## amorphous InGaZnO4 with a low mass density of 5.53 g cm⁻³, O atom (bonded to 4 In; 3.14 Å from the defect) at interstitial H (charge +1; as a hydroxyl; nearest metals Zn at 2.4 Å, Ga at 2.5 Å, Ga at 2.5 Å, In at 2.6 Å and In at 3.0 Å)
LAK on r²SCAN geometries results
remark: such values missed their lab check; a learned potential made the glass
NQCC C_Q for ¹⁷O: 2.28 MHz